We ran r2SCAN + T-matrix and Boltzmann transport on La on C's site in C (space group Fd-3m) (neutral, 1 unpaired electron, 1e20 defects/cm³, 300 K, relaxation-time approximation) (remark: this method missed its lab check; leaves out scattering by the defect's spin or reorientation; rough, as its electronic state depends on the k-points; the force constants are rough) and found that its cut-off frequency below which phonon modes account for 50% of the lattice heat conduction is 12 THz and its MFP below which phonons contribute 50% of the lattice thermal conductivity is 120 nm.